First-principles data

With r2SCAN meta-GGA, we obtain for an O atom (bonded to 1 In, 1 Ga and 1 Zn; 2.93 Å from the defect) at an O vacancy (charge +2; the missing O was bonded to 1 In, 2 Ga and 1 Zn; nearest metals Ga at 2.3 Å, In at 2.4 Å, Ga at 2.5 Å, Ga at 2.8 Å and Zn at 2.9 Å) in amorphous InGaZnO4 (remark: such values missed their lab check; a learned potential made the glass) a quadrupole coupling C_Q of ¹⁷O of 4.54 MHz and a field-gradient asymmetry η of 0.66.